First-principles data

Formula  Case  Functional  Remark  Common logarithm of the desorption rate coefficient k_des in s⁻¹ at 200 °C  Common logarithm of the desorption rate coefficient k_des in s⁻¹ at 300 °C  Common logarithm of the desorption rate coefficient k_des in s⁻¹ at 400 °C
Ru(cymene)(chd) adsorbed on Ru(10-11)  chd: 1,3-cyclohexadiene, cymene: p-cymene  detailed balance with unit sticking on r²SCAN+rVV10//rev-vdW-DF2  the same calculation in rev-vdW-DF2 missed its lab check on binding energies  -8.4  -3.7  -0.4
AlH3 adsorbed on the Al-terminated Al3Ta(110) surface  -  detailed balance with unit sticking on r²SCAN+rVV10//rev-vdW-DF2  the same calculation in rev-vdW-DF2 missed its lab check on binding energies  -8.4  -4.0  -1.0